{"compound": "fcc Cu(001)/F (7 atoms/nm²)/fcc Cu(001) interface", "system": "stack given from the bottom upwards, close-packed rows aligned", "method": "r2SCAN", "remark": "an idealized interface", "σ_Bader(F) [e/nm²]": -5.1}
{"compound": "the Si-terminated fluorite CoSi2(111) / 3.3 F atoms per nm² / Si-terminated fluorite CoSi2(111) junction", "system": "listed from the bottom up, close-packed rows parallel, the two leads aligned", "method": "r2SCAN", "remark": "an idealized interface", "σ_Bader(F) [e/nm²]": -3.2}